With hybrid DFT (HSE06), we obtain for monoclinic Li5H4F (#12) (remark: without LO-TO splitting) a top zone-centre optical mode of 1094 cm^-1.